Simulation summary

Co2N (space group P-31m); PBEsol; ΔHf: 0.0 eV atom⁻¹
Au4Ag4Si (space group I4/mmm); MACE-MPA-0 (machine-learned potential) (remark: doubtful: it relaxed to a cell whose proportions differ from the given one's by over 8%); ΔHf: 0.0 eV atom⁻¹
TaIrCu4 (space group F-43m); PET-OMAD-S (machine-learned potential); ΔHf: -0.2 eV atom⁻¹
ZrPt3S8 (space group P-3m1); PET-OMat-S (machine-learned potential) (remark: doubtful: it includes the strain energy of another functional's geometry); ΔHf: -0.7 eV atom⁻¹
ordered Ba0.25Ca0.75O (space group Cmmm); r2SCAN+rVV10 (remark: doubtful: it includes the strain energy of another functional's geometry); ΔHf: -3.1 eV atom⁻¹
SnTiSe4 (space group P-42c); SevenNet-l3i5 (machine-learned potential); ΔHf: -0.6 eV atom⁻¹
HfH2Te2 (space group C2/m); RPA@r2SCAN; ΔHf: -0.5 eV atom⁻¹
ScHfBi (space group P4/nmm); revTPSS; ΔHf: -0.5 eV atom⁻¹
CoAsO4 (space group C2/m); RPA@r2SCAN; ΔHf: -1.2 eV atom⁻¹
Al5GaNP3As2 (space group Pm); LDA (remark: doubtful: it includes the strain energy of another functional's geometry); ΔHf: -0.5 eV atom⁻¹
UPt2P2 (space group P4/nmm); r2SCAN; ΔHf: -0.8 eV atom⁻¹
Zr4Mg (space group C2/m); SOGGA; ΔHf: 0.1 eV atom⁻¹